First-principles data

Compound & Symmetry & System & Functional & Remark & Result \\
\hline
CoMoN2 & P63mc, no. 186 & - & DFT (LDA) & doubtful: it includes the strain energy of another functional's geometry & formation energy -0.46 eV atom⁻¹ \\
Ti3PtS3Se5 & P3m1, no. 156 & - & rev-vdW-DF2 & - & electronic density of states near the Fermi level (within about 0.4 eV) 0.330 states/eV per atom \\
TiCoPtGa & I-4m2 & at 4 GPa & DFT (r2SCAN) & - & lattice parameter a 3.855 Å; c-axis length 7.155 Å; density 11.61 g/cm³; average distance from each atom to its closest neighbor 2.630 Å \\
SnSi3 & P3m1, no. 156 & in the GeSi3 lattice & HISS+SOC & - & electronic density of states near the Fermi level (within about 0.4 eV) 0.051 states/eV per atom \\
BaPtTlSn2 & Imm2 & - & vdW-DF3-opt1 & - & electronic density of states near the Fermi level (within about 0.2 eV) 0.440 states/eV per atom \\
Sr2CrSbO6 & C2/m, no. 12 & - & hybrid DFT (HSE06) & - & formation energy -2.39 eV atom⁻¹ \\
ZnBiI & Cmcm, no. 63 & - & DFT (LDA) & - & atomic volume 34.1 Å^3/atom \\
Pt2In2Sn & P-3m1 & - & rSCAN & doubtful: it includes the strain energy of another functional's geometry & formation energy -0.48 eV atom⁻¹ \\